Computed values

According to DFT (PBEsol), TiNbO4 in I-4m2 (+0.8% biaxial strain in the (001) plane) has a net spin moment of 0.10 μB per atom. At the DFT (PBE) level, Cd6S3Se2Te in Cm shows a harmonic average of the effective mass of holes over crystal directions of 0.248 m0. At the SCAN level, rock-salt TiC in Fm-3m shows an electronic DOS in a window of about ±0.2 eV centered on the Fermi energy of 0.125 states/eV per atom. At the DFT (PBEsol) level, NaSn in P4/mmm shows an electronic DOS in a window of about ±0.2 eV centered on the Fermi energy of 0.450 states/eV per atom and a ⟨vF⟩ of 9.929 10⁵ m/s. According to HSE06 hybrid DFT, ZrSiSe in P4/nmm has a computed band gap of 0.00 eV. According to DFT (PBEsol), Fe2CoNi in P4/mmm (in the unit cell of Fe2CoPd) has a lowest zone-center optical phonon frequency (negative if imaginary) of 154.3 1/cm. According to DFT-LDA, BaZrO2Se in P4/mmm has a volume per atom of 18.8 Å³ per atom. According to DFT (PBE), WMo3N4 in P-6m2 (-4.5% uniaxial strain along [0001], other dimensions held) has an electronic DOS in a window of about ±0.2 eV centered on the Fermi energy of 0.357 states/eV per atom. At the HSE06@PBE level, Ag2ZnSnS4 in I-42m (+0.75% biaxial strain in the (110) plane) shows a computed band gap of 1.20 eV. At the r2SCAN meta-GGA level, C15 TiCo2 in Fd-3m shows a DOS(EF) of 1.411 states/eV per atom. According to PBE+U, K2FeS2O6 in C2/m has a volume per atom of 14.6 Å³ per atom. According to PBE+D3(BJ), HgSnSe3 in P3m1 (+1.2% uniaxial strain along [11-20]) has a lattice parameter a of 3.984 angstrom, a cell length c of 9.127 angstrom, a mass per unit volume of 7.304 g/cm3, a ⟨dNN⟩ of 2.723 angstrom, a shortest Sn nearest-neighbour distance of 2.744 angstrom and a longest center-to-vertex distance in the Sn coordination polyhedron of 2.856 angstrom. At the DFT (PBE) level, a sheet of WHfTe4 (strained +1% along both in-plane axes) shows a ⟨dNN⟩ of 2.797 angstrom, a thickness d from the bottommost to the topmost atom of 3.834 angstrom, a shortest W nearest-neighbour distance of 2.779 angstrom and a longest center-to-vertex distance in the W coordination polyhedron of 2.794 angstrom. According to HSEsol, Ge2NbSbTe5 in P3m1 has a computed band gap of 0.00 eV. At the r2SCAN meta-GGA level, a sheet of ordered InCl0.5Br0.5 shows an effective mass of electrons of 0.38 m0. At the r2SCAN meta-GGA level, ordered Ga0.5Al0.5P in P3m1 (under uniaxial strain of -1% in the [11-20] direction) shows a low-frequency dielectric constant of 10.4. At the DFT (PBE) level, LiLaSnP2 in Pmmm shows a volume per atom of 21.3 Å³ per atom. According to AM05, a sheet of NbS2 (in the unit cell of NbSe2) has an electronic DOS in a window of about ±0.2 eV centered on the Fermi energy of 0.984 states/eV per atom. At the B3LYP level, AlB3N2P2 in R3m (at 9 gigapascals) shows a computed direct gap Eg,dir of 2.722 eV. According to PET-OMat-S (machine-learned potential), Pb4SSe2Te in Pmmm has a lowest zone-center optical phonon frequency (negative if imaginary) of -59.36 1/cm. At the WC level, AgCu2I3 in I-4m2 shows a computed band gap of 1.02 eV. At the PET-OMat-S (machine-learned potential) level, Si2GeO6 in C222 (under uniaxial strain of -1% in the [100] direction) shows a volume per atom of 14.8 Å³ per atom. At the PW91 level, GeSb2S4 in R3m (under uniaxial strain of +1% in the [0001] direction) (remark: doubtful: the gap is so narrow that the bands may be crossed or inverted) shows a computed direct gap Eg,dir of 0.195 eV. At the DFT (PBEsol) level, cubic perovskite KCdF3 (at 3 gigapascals) (remark: doubtful) shows a harmonic average of the effective mass of holes over crystal directions of 0.926 m0.